Calculated properties

Compound & Symmetry & Method & Remark & Magnetization M [μB per atom] \\
\hline
Y2AlTeSeBr3Cl2 & P-1 & r2SCAN & - & 0.00 \\
Mg3B4O & R3m & r2SCAN & - & 0.00 \\
PtSnS4 & P2/c & r²SCAN+rVV10 & - & 0.00 \\
HgCd2SeS2 & Cmc21 & r²SCAN+rVV10 & - & 0.00 \\
CsKS & F-43m & r²SCAN+rVV10 & - & 0.00 \\
LiBaMgGaS4 & I-4 & r2SCAN & - & 0.00 \\
Sc5O4 & I4/m & r2SCAN & - & 0.00 \\
La4MgRu & F-43m & r2SCAN & - & 0.00 \\
GaBO3 & P21 & HSEsol & - & 0.00 \\
LiWO2 & C2/c & r²SCAN+U & - & 0.00 \\
MgBeTi2V2O8 & C2221 & r²SCAN+U & - & 0.00 \\
LiBe6 & R-3 & r2SCAN & - & 0.00 \\
Zn2NiSeO6 & C2/c & r²SCAN+U & the magnetic order is undecided & 0.20 \\
RbGaSi7P2 & P21/c & HSE06 & - & 0.00 \\
RbGdTi2O6 & Cmc21 & HSE06 & the magnetic order is undecided & 0.00 \\
Ti2CuAl5 & P4/mmm & PBEsol & - & 0.00 \\
Ag2InGaTe2Se2 & Pc & r2SCAN & - & 0.00 \\
Os4Ga2Al2Ge3 & P-4c2 & r2SCAN & - & 0.00 \\
HfSn(BO3)2 & P-1 & r2SCAN & - & 0.00 \\
Ta9Os8AuSn3Sb6 & P31m & r2SCAN & - & 0.00 \\
Sb2S3 & R-3m & rev-vdW-DF2 & - & 0.00 \\
Tl3TaS2 & P-6m2 & r²SCAN+rVV10 & - & 0.00 \\
WMoSe2S2 & P-6m2 & HSE06+D3 & - & 0.00 \\
ZrMoC2 & R-3m & PBEsol & - & 0.00 \\
MgCrP2O7 & P-1 & r²SCAN+U & the magnetic order is undecided & 0.36 \\
NdGd3Ge4O14 & R-3m & r2SCAN & 4f moments left out; the magnetic order is undecided & 0.32 \\
HfTi5O6 & P-62m & r2SCAN & - & 0.00 \\
Li4YMgP3 & R3m & r²SCAN+rVV10 & - & 0.00 \\
Li3Se4 & P-6m2 & r²SCAN+rVV10 & - & 0.00 \\
NaGaSnN2 & P63mc & HSE06 & - & 0.00 \\
Li2VO3 & C2/c & r²SCAN+U & - & 0.00 \\
BiCd2BF4 & I-42d & HSE06 & - & 0.00 \\